Simulation summary

Within r2SCAN+rVV10, Sc$_{3}$CoPd$_{2}$Ag$_{3}$Zn$_{3}$ in Imm2, no. 44 (remark: doubtful: it includes the strain energy of another functional's geometry) is found to have an energy of formation of -0.39 eV/atom.
NaFeS$_{2}$ in C2/m, no. 12 was studied in LDA (remark: not the ground state; doubtful), where its energy of formation equals -0.79 eV/atom.